r²SCAN gives the (10-10) surface of NiAuIn2 (space group P-3m1) (14.4 Å film) a density of states within about 0.2 eV of the Fermi level of 0.400 states/eV per atom.

r2SCAN+D3(BJ) gives a neutral copper interstitial defect (Cu_i) in BaP2O4H4 (space group Ccce) (44-atom host supercell) a largest shift of a host atom of 0.584 Å.

r²SCAN gives ruthenium incorporated on the indium sublattice (Ru_In) in damiaoite (In2Pt) (substituted fraction x = 1/16) a lattice constant a of 6.373 Å, a mean distance from the doped site to its 4 nearest neighbours of 2.688 Å and a change in volume per atom of -1.745 %.

HSE12s predicts that Pd2PtHf (100) (space group I4/mmm) (film 9.9 angstroms in thickness) has a computed band gap of 0.00 eV.